Computed values

With B3LYP-D4/C-PCM with no outer waters, we obtain for the neutral complex [Sb(C2H3O2)2(OH)(H2O)] in water (seesaw, singlet, ligand bound by 2 carboxyl O; ligand, in any protonation state: acetate) a distance from the most positive H to its bonded O atom of 0.971 Å, a ZPVE of 362.6 kJ mol⁻¹ and a co-ordination number of the antimony centre of 4.

Calculations on a surface Zn atom (bonded to 4 O, and to O of the adsorbate; 1.4 Å below the adsorbate-free surface's top heavy atom) beside reacted HCOOH (split into CHO2 (on Zn) and H (on O)) on hydroxylated wurtzite ZnO(10-10) bearing terminal OH, bridging OH and H2O at 3.0, 3.0 and 3.0 per nm² respectively (surface coverage 0.75 nm⁻²) with PBEsol ΔSCF on r2SCAN+rVV10 geometries (remark: its calibration, in a metal, may not carry over; other products may be lower) yield a Zn 2p3/2 BE (vs. E_vac of the adsorbate-free surface, one-point calibration to experiment) of 1025.98 eV.

Calculations on strontium substituting for gallium in monoclinic Ga2O3 (charge +1, spin 1, on the Ga site with 6 O at a mean 2.00 Å, about Cs symmetry, nucleus: Ga with 4 O at 1.82 to 1.87 Å, 2.9 Å from the atom with the most spin, mean of 2 alike) with r2SCAN on HSE06 geometries (remark: a lower, rearranged state exists; the isotropic part lacks core polarization; in a test radical the isotropic part was over 25% off the all-electron value) yield a ⁶⁹Ga isotropic hyperfine coupling of -20.9 MHz and an axial hyperfine coupling constant b of ⁶⁹Ga (with A∥ = a + 2b) of -0.45 MHz.

Calculations on N on O's site next to a vacancy of O in monoclinic HfO2 (P21/c) (on the O site with 4 Hf neighbours at a mean 2.20 Å and the O site with 3 Hf neighbours at a mean 2.08 Å, net spin 0 μB at charge +1 and 1 μB at charge 0) with DFT-r2SCAN (remark: the host also self-traps holes; such barriers missed their lab check, and real ones can be far lower) yield a height of the crossing point above the initial-state minimum in the configuration coordinate diagram, hole capture at q = 0 of 1.12 eV and a Marcus hole-capture barrier, q = 0 of 1.04 eV.

Calculations on boron substituting for oxygen in ZnInGaO4 (R3m, rhombohedral) (ordered supercell, O site with 3 Ga + 1 Zn neighbours, charge state +3, B relaxed off-site (interstitial–vacancy-like), free-carrier scattering excluded, 1×10²⁰ defects cm⁻³) with r2SCAN + T-matrix and Boltzmann transport (remark: this method missed its lab check on dopants that give free carriers; the real, disordered material conducts heat much less well; its structure depends on the supercell's size) yield a mean inverse phonon lifetime at 0.5 THz from the defect mass difference alone of 3.2e-05 ns⁻¹, a mean inverse phonon lifetime at 1 THz from the defect mass difference alone of 0.00050 ns⁻¹, a mean inverse phonon lifetime at 1.5 THz from the defect mass difference alone of 0.0027 ns⁻¹, a mean inverse phonon lifetime at 2 THz from the defect mass difference alone of 0.0060 ns⁻¹, a mean inverse phonon lifetime at 3 THz from the defect mass difference alone of 0.032 ns⁻¹ and a mean inverse phonon lifetime at 4 THz from the defect mass difference alone of 0.068 ns⁻¹.

Calculations on one Zn atom adsorbed on the bare (0001) surface of α-Al2O3 with r2SCAN+rVV10 yield a closest O separation at the energetically most favourable adsorption site of 2.59 Å, a height above the topmost atom of the clean surface at the most stable adsorption site of 2.15 Å, a Bader charge in the ground-state adsorption site of 0.04 e and an absolute value of the Hirshfeld-projected spin moment on the adatom, most stable site of 0.00 Bohr magnetons.

With ωB97M-V/SMD//B3LYP-D4, we obtain for the oxidation of the Si–Si bond in the silicon cluster model SiH(SiH3)2-SiH3 by HO2⁻ in aqueous solution (4 additional explicit water molecules, 1 M etchant, stepwise oxidation) (remark: this method missed its lab check; the change with temperature is unreliable) an activation free energy at 80 °C (largest rise from the reactants or any earlier minimum) of 60.7 kJ mol⁻¹ and a log10 of the Eyring rate constant per bond (s⁻¹) at 80 °C and 1 M etchant of 3.9.

Calculations on a complex of fluorine substituting for oxygen and titanium substituting for zirconium in monoclinic ZrO2 (charge 0, spin 1/2, on the O site with 3 Zr at a mean 2.09 Å, about C1 symmetry, nucleus: O with 1 Ti at 2.03 Å and 2 Zr at 2.05 to 2.11 Å, 2.03 Å from the atom with the most spin) with PBEsol on HSE06 geometries yield an a_iso(¹⁷O) of 5.12 MHz, an anisotropic ¹⁷O hyperfine coupling constant b (A∥ = a + 2b) of -1.64 MHz, a ¹⁷O C_Q of -1.22 MHz and a spin-up minus spin-down electron count in the atom's Voronoi cell of 0.015 electrons.

With r2SCAN + T-matrix and Boltzmann transport, we obtain for interstitial Cr in zinc-blende GaAs (F-43m) (charge +1, 5 unpaired electrons, no free-carrier scattering, 1e20 defects/cm³, 300 K, relaxation-time approximation) (remark: this method missed its lab check on dopants that give free carriers; the defect's scattering is probably a little low; leaves out scattering by the defect's spin or reorientation) a phonon frequency at 50% cumulative lattice thermal conductivity of 1.4 THz and a MFP below which phonons contribute 50% of the lattice thermal conductivity of 180 nm.

With a mean-field microkinetic model on RPBE//rev-vdW-DF2 (worse than guessing on published processes), we obtain for thermal ALD of RuAl on Al/Ru-terminated RuAl(110) from Ru(tmm)(CO)3, then Al(CH3CH(CH2)CH3)3 (doses: 10 Pa for 2 s then 100 Pa for 10 s, with 5 s purges, tmm: trimethylenemethane) (remark: this model missed its lab check; the model has no sink for the precursor's carbon, so any that stays limits growth; no growth of RuAl, with solid C favoured; that may be false, as this functional puts deposition too far uphill) a net Al deposition per ALD cycle at 100 °C of 0.00 atoms/nm², a net Ru deposition per ALD cycle at 100 °C of 0.00 atoms/nm², a net Al deposition per ALD cycle at 200 °C of 0.00 atoms/nm², a net Ru deposition per ALD cycle at 200 °C of 0.00 atoms/nm², a net Al deposition per ALD cycle at 300 °C of 0.00 atoms/nm² and a net Ru deposition per ALD cycle at 300 °C of 0.0064 atoms/nm².

Calculations on the saddle point for gas-phase formation of Ti(GeH2Br)Br3 from TiBr4 and GeH2 by insertion (on the singlet potential energy surface) with ωB97X-D3(BJ) yield a breaking Ti–Br bond length of 2.34 Å, a Mayer bond order of the scissile titanium–bromine bond of 1.06, a r_Ti–Ge (forming bond) of 3.73 Å, a Mayer bond order (MBO) of the Ti–Ge bond being formed of 0.04, a r_Ge–Br (forming bond) of 2.80 Å and a Mayer bond order (MBO) of the Ge–Br bond being formed of 0.28.

Calculations on the reaction Mo(CH2CHCH2)Cp(CO)2* → Mo(CH2CHCH2)Cp(CO)* + CO* on Mo(321) precovered with 1.8 (Cp) per nm² (lateral cell area: 1.67 nm²) with harmonic transition-state theory on optB88-vdW//rev-vdW-DF2 (remark: the same calculation in rev-vdW-DF2 missed its lab check on clean surfaces' barriers; may be too fast, as any rise to the separated fragments isn't counted) yield a common logarithm of the reaction probability per surface collision from the gas phase at 300 °C, layer blocking not included of 0.0.

With PBEsol on HSE06 geometries, we obtain for N on O's site next to P on Si's site in HfSiO4 (I41/amd) (charge +1, spin 1/2, about Cs symmetry) a total spin population on the Hf atoms of -0.01 electrons, a total spin population on the N atoms of 0.73 electrons, a total spin population on the O atoms of 0.27 electrons, a total spin population on the P atoms of 0.01 electrons and a total spin population on the Si atoms of 0.00 electrons.

Calculations on an O atom (bonded to 3 In and 1 Zn; 3.00 Å from the defect) at interstitial H (charge -1; as H on metal; nearest metals In at 1.8 Å, In at 1.9 Å, Zn at 2.2 Å, Zn at 3.5 Å and In at 3.5 Å) in amorphous In-Zn oxide (In:Zn = 5:1) with DFT-r2SCAN (remark: not checked against measurements; a learned potential made the glass; usually not the lowest form at this charge; without the cell's charged background, about 0.2 eV higher per unit of positive charge; with the core hole its sign may differ) yield a ΔE_B(O 1s, initial state) with respect to the pristine-film O average of -0.08 eV and an initial-state O 1s core-level binding energy shift relative to the same atom in the defect-free structure of -0.09 eV.

With LDA + Kubo-Greenwood on PBEsol geometries, we obtain for Zr randomly substituted for Ru in Ru (P63/mmc, hexagonal) (defect-to-lattice-site ratio 12.0:100, frozen ions, orientationally averaged) a residual electrical resistivity of 51.9 μΩ-cm and a specific residual resistivity of the defects ρ_0/c of 4.3 μΩ cm per % of sites.

With ωB97M-V/SMD//B3LYP-D4, we obtain for Si–N bond cleavage in SiF3-NHSi(CH3)3 (a cluster model of SiCN) by HF2⁻ in aqueous solution (with 3 extra explicit water molecules and 1 M etchant, via an associative route other than the lowest route identified) (remark: this method missed its lab check; rough, as a constrained structure stands in for a saddle; ωB97M-V's Si-N barriers are far below those from measured etch rates) an activation free energy at 25 °C (largest rise from the reactants or any earlier minimum) of 35.7 kJ mol⁻¹.

Calculations on an ordered substitutional alloy with Ga occupying 1/16 of the Cu sites in Cu (Fm-3m, cubic) (neutral Cu15Ga cell of space group Im-3m, uniaxial tension along [110], other stress components relaxed) with DFT-r2SCAN (remark: not checked against measurements; earlier instabilities weren't tested) yield a theoretical tensile strength, taken at the first true-stress peak of 4.96 GPa, an engineering strain corresponding to the ideal tensile strength of 6.9 % and a relative change in ideal tensile strength (ITS) compared with the undoped material of -8.8 %.

With HISS, we obtain for a-In-Ga-Zn-O (In:Ga:Zn = 1:1:2) containing an O_i defect (remark: a learned potential made the glass; not checked against measurements; it may sooner change its charge at most sites; a lower hop is often missed) a standard deviation over sites of the lowest single-hop barrier (charge 0, the O-O bond passes to another pair of O) of 0.25 eV.

Calculations on the reaction O-SbCl2* + H2O → O-SbCl(OH)* + HCl (co-reactant's ligand exchange; following O-H* + SbCl3 → O-SbCl2* + HCl; the grafted Sb is bonded to one O of the surface) on α-cristobalite SiO2(101) with 4.9 single silanols per nm² (1.63 nm² cell) with r2SCAN+rVV10 (remark: not checked against measurements) yield an adsorption energy before reaction (negative if bound) of -0.78 eV, an energy of the separated products relative to the separated reactants of 0.43 eV, a reaction energy at the most stable site found, from separated reactants to separated products of 0.31 eV, a pre-desorption reaction energy, from separated reactants to adsorbed products of -0.01 eV and an E_des (product) of 0.44 eV.

Calculations on Sn on Mo's site in amorphous Mo2C (mean over sites) with RPBE on r2SCAN geometries (remark: not checked against measurements; a learned potential made the glass) yield a substitution energy with bulk Sn and bulk Mo as reference states of 1.42 eV.

With r2SCAN-D4//ωB97X-D3(BJ), we obtain for the gas-phase formation of W(CH3CH2O)Cl4 and HCl from WCl5 and CH3CH2OH by protonolysis (remark: the same calculation in ωB97M-V missed its lab check on transition metals' reaction enthalpies; strong spin-orbit coupling is left out) a H(products) − H(reactants) at 298 K of -48.6 kJ mol⁻¹.

With DFT-r2SCAN, we obtain for one carbon atom introduced into the amorphous MoN structure (in one cell, at the highest saddle of the easiest endless path, with nearby atoms N 1.95, N 1.97, Mo 2.01, Mo 2.10, Mo 2.15 Å away) (remark: a learned potential made the glass) a Bader charge Q_B of carbon of -0.57 e, an approximate V̄_C per atom of 5.0 Å^3 and a maximum host-atom displacement (N atom) of 0.36 Å.

With DFT-HSE06, we obtain for the H-decorated V_Ga near the Al2O3/GaN(0001) interface (0.8 Å deep in GaN, interface 1, Ga-face (0001) GaN/Al2O3) (remark: one site in one model; a metastable level; includes a wider rearrangement of the stack; this method missed its lab check) a trap energy E_T − E_V for the +2/+1 transition, with respect to the GaN valence band of 2.59 eV.

With PW6B95-D3(BJ)//ωB97X-D3(BJ), we obtain for an intermediate of the gas-phase silylation IrCl(CO)3 + Si2Cl6 → Ir(SiCl3)(CO)3 + SiCl4 (singlet, whose only reacting bonds are the old Ir-Cl and the new Ir-Si) (remark: not checked against measurements) a ΔH_298 with respect to the isolated reactants of -105.8 kJ mol⁻¹.